Simulation summary

InYN$_2$ (space group P$\bar{3}$m1), O substitutional on N (ON) (next to 3 In and 3 Y), x_O = 16.7% by PBE (remark: doubtful) -> computed max. energy gap near E$_F$ 0.457 eV